DFT results

DFT (PBE) run on Sr2ZnAs2 [Pmmn] finished: V/N = 28 Å^3/atom